Calculated properties

crystal & symmetry & functional & ρ$_{calc}$ [g/cm³] & energy above the convex hull of competing phases [meV per atom] & cohesion energy [eV/atom] & density of states at the Fermi level [per eV per atom] \\
\hline
hafnium vanadium germanide (Hf$_6$V$_2$Ge) & P$\bar{3}$m1 & r²SCAN & 11.27 & 134 & 5.82 & 0.40 \\